We ran rev-vdW-DF2 on Ta(NH2)(HI)* on the N-terminated ε-TaN(10-11) surface and found that its shortest adsorbate-to-substrate Ta–N bond distance is 1.98 Å, its nearest-neighbour distance from adsorbate Ta to surface Ta is 2.81 Å, its shortest adsorbate-to-substrate I–Ta bond distance is 2.99 Å, its shortest adsorbate-to-substrate N–Ta bond distance is 2.44 Å, its Ta-I bond length of the adsorbed species is 2.83 Å and its I-H bond length of the adsorbed species is 1.80 Å.